{"compound": "tetragonal Co9Ge4B2", "space_group": "I-42m", "method": "r²SCAN", "ρ [g/cm3]": 8.73, "energy relative to the most stable decomposition products [meV/atom]": 25, "cohesion energy [eV/atom]": 4.80, "DOS at EF [per eV per atom]": 0.40}
{"compound": "orthorhombic ScPtSi", "space_group": "Pnma", "method": "r²SCAN", "ρ [g/cm3]": 8.95, "energy relative to the most stable decomposition products [meV/atom]": -56, "cohesion energy [eV/atom]": 6.06, "DOS at EF [per eV per atom]": 0.36}
{"compound": "tetragonal SrCdBiH", "space_group": "P4/nmm", "method": "r²SCAN+rVV10", "ρ [g/cm3]": 7.17, "energy relative to the most stable decomposition products [meV/atom]": -21, "cohesion energy [eV/atom]": 2.61}
{"compound": "Ca2TiO4", "space_group": "P4122", "method": "r²SCAN", "ρ [g/cm3]": 3.37, "energy relative to the most stable decomposition products [meV/atom]": 60, "cohesion energy [eV/atom]": 6.21}
{"compound": "cubic RuSb12O20", "space_group": "I23", "method": "r²SCAN", "ρ [g/cm3]": 6.25, "energy relative to the most stable decomposition products [meV/atom]": 145, "cohesion energy [eV/atom]": 4.09}
{"compound": "WC-type ZrSe", "method": "r²SCAN", "ρ [g/cm3]": 7.02, "energy relative to the most stable decomposition products [meV/atom]": -141, "cohesion energy [eV/atom]": 5.66, "DOS at EF [per eV per atom]": 0.08}
{"compound": "tetragonal Fe3Co7", "space_group": "P4/mmm", "method": "r²SCAN", "ρ [g/cm3]": 8.60, "energy relative to the most stable decomposition products [meV/atom]": 0, "cohesion energy [eV/atom]": 4.82, "DOS at EF [per eV per atom]": 0.53}
{"compound": "monoclinic Sm(OH)2Br", "space_group": "P21/m", "method": "HSE06+D3", "ρ [g/cm3]": 5.80, "energy relative to the most stable decomposition products [meV/atom]": -46}